Q: What does r2SCAN+rVV10 give for MnRh3Sb4 [Pm]?
A: The D_calc is 8.88 g cm⁻³, the decomposition energy ΔE_d (compound minus competing phases) is 125 meV per atom, the cohesive energy per atom is 4.40 eV per atom and the electronic DOS g(E_F) is 0.42 per eV per atom.

Q: What does r2SCAN+rVV10 give for MgBeTe2 [R3m]?
A: The D_calc is 4.33 g cm⁻³ and the cohesive energy per atom is 3.33 eV per atom.

Q: What does r2SCAN meta-GGA give for ScGaHfO5 [P2/m]?
A: The D_calc is 6.08 g cm⁻³, the decomposition energy ΔE_d (compound minus competing phases) is 26 meV per atom and the cohesive energy per atom is 6.69 eV per atom.

Task: estimate the r2SCAN+rVV10 result for WMoO5 [I-42d].
Answer: D_calc 6.69 g cm⁻³, decomposition energy ΔE_d (compound minus competing phases) 136 meV per atom, cohesive energy per atom 6.21 eV per atom and electronic DOS g(E_F) 0.34 per eV per atom

Q: What does r2SCAN+rVV10 give for Zn2GaO3(NO3) [P21/c]?
A: The D_calc is 4.44 g cm⁻³, the decomposition energy ΔE_d (compound minus competing phases) is 56 meV per atom and the cohesive energy per atom is 4.12 eV per atom.

Q: What does r2SCAN meta-GGA give for Cu2RuO3 [P1]?
A: The D_calc is 6.58 g cm⁻³, the decomposition energy ΔE_d (compound minus competing phases) is 68 meV per atom, the cohesive energy per atom is 4.55 eV per atom and the electronic DOS g(E_F) is 0.24 per eV per atom.

Task: estimate the r2SCAN+rVV10 result for HfSnWSe6 [P-1].
Answer: D_calc 7.19 g cm⁻³, decomposition energy ΔE_d (compound minus competing phases) 79 meV per atom and cohesive energy per atom 4.65 eV per atom

Q: What does r2SCAN+U give for Na2Mn2Si2O7 [P21/c]?
A: The D_calc is 3.23 g cm⁻³ and the decomposition energy ΔE_d (compound minus competing phases) is 3 meV per atom.